DFT results

rhombohedral Bi2SSe2 [R3m] was studied in HSE06+D3, where its electron effective mass equals 0.19 m_e.
Within GGA-PBEsol, trigonal Al6N5As [P31m] is found to have an electron effective mass of 0.26 m_e.
Cu2HgSiTe3S [Cm] was studied in r²SCAN (remark: doubtful: the gap is so narrow that the bands may be inverted), where its electron effective mass equals 0.16 m_e.
orthorhombic GaZn2PN4 [Pmn2_1] was studied in r²SCAN, where its electron effective mass equals 0.29 m_e.
Within r2SCAN-L, tetragonal silver zinc aluminum sulfide AgZn2AlS4 [I-42m] is found to have an electron effective mass of 0.22 m_e.
Cd4HgSSe4 [Imm2] was studied in BLYP, where its electron effective mass equals 0.05 m_e.
BaSrAl4O8 [P1] was studied in LDA, where its electron effective mass equals 0.42 m_e.
Within vdW-DF2, hexagonal In2TeSe [P6_3mc] is found to have an electron effective mass of 0.36 m_e.